Task: estimate the GGA-PBEsol result for K2BiSbS2Te2 [Pm] (3 + 3 superlattice) (remark: doubtful).
Answer: hole eff. mass (directional harmonic avg.) 1.113 m₀

Q: What does r²SCAN give for CsRbCaMgSb2 [Pm] (2 + 2 superlattice)?
A: The Voigt–Reuss–Hill shear modulus is 11.10 GPa, the Hill-averaged Young's modulus is 28.13 GPa, the Poisson's ratio (Hill) is 0.267, the longitudinal sound velocity vl (polycrystalline) is 3.054 km s⁻¹, the transverse acoustic velocity vT in polycrystalline form is 1.722 km s⁻¹ and the Debye temperature from elastic wave velocities is 168.3 K.

Task: estimate the HSE06+BSE result for Sc2VPO8 [P2/c] (superlattice with 2/2 periodicity).
Answer: ground-state direct-exciton binding energy 1.011 eV and n_BSE(589 nm) 2.133

Q: What does evGW@r2SCAN give for A-type Y2O3 [P-3m1]?
A: The computed bandgap energy is 6.7 eV.
When Y2O3 (cubic, Ia-3) is measured, the band gap is 5.6 eV.

Task: estimate the SOGGA11 result for Nb2Mo4Co3Ru3 [Pmm2] (2 + 2 superlattice).
Answer: net spin moment 0.0 μ_B/atom

Q: What does r²SCAN give for CsCu2Cl2I [P21/m]?
A: The cell length a is 7.646 angstrom, the unit cell dimension b is 5.539 angstrom, the c is 8.774 angstrom, the D_calc is 4.376 g/cm^3, the average nearest-neighbor distance ⟨dNN⟩ is 2.594 angstrom and the β (conventional cell) is 110.8 deg.

Q: What does r²SCAN give for Co2NiPdSi4 [P1] (2 + 2 superlattice)?
A: The E_f is -0.4 eV per atom.

Task: estimate the vdW-DF-cx result for AlGaSe2Te [R3m] (remark: doubtful: it includes the strain energy of another functional's geometry).
Answer: E_f -0.6 eV per atom